{"formula": "full-Heusler FeCo2Si", "case": "point defect Fe_Co[0], 32-atom supercell, referenced to the pure elements", "xc": "PBE", "remark": "doubtful: it includes the strain energy of another functional's geometry", "formation energy [eV]": -0.20}
{"formula": "In4Se3S", "sg": "P3m1", "case": "neutral In interstitial, 32-atom cell, from the pure elements", "xc": "PBE+D3", "remark": "doubtful: it includes the strain energy of another functional's geometry", "formation energy [eV]": 1.72}